According to r2SCAN+rVV10//rev-vdW-DF2, the reaction Rh(CH2CHCHCH2)(Cp)* → Rh(CH2CHCHCH2)* + (Cp)* on Rh(111) precovered with 10.2 O per nm² (slab area 1.57 × 10⁻¹⁴ cm² per cell) (remark: the same calculation in rev-vdW-DF2 missed its lab check on clean surfaces' barriers; the saddle has no imaginary mode on a rigid slab; the slab's lower magnetic state isn't used) has an energy of the transition state relative to the gas-phase reactant of -2.19 eV and an energy of the transition state less that on the clean surface, both relative to the gas of 1.10 eV.
At the optB88-vdW//rev-vdW-DF2 level, the reaction CH3CH(CH3)OH* → CH3C(CH3)OH* + H* on Mo(110) with 1.1 toluene per nm² preadsorbed (slab area 1.75 × 10⁻¹⁴ cm² per cell) (remark: the same calculation in rev-vdW-DF2 missed its lab check on clean surfaces' barriers; any barrier to entering the layer is left out) shows an energy of the transition state relative to the gas-phase reactant of -0.05 eV.
According to rev-vdW-DF2, the reaction N2H4* → NH2NH* + H* on Ru(0001) precovered with 11.8 F per nm² (1.02 nm² cell) (remark: this method missed its lab check on clean surfaces' barriers; the barrier may be too high, as the path starts above the reactants' lowest state; any barrier to entering the layer is left out) has an energy of the transition state relative to the gas-phase reactant of -0.78 eV.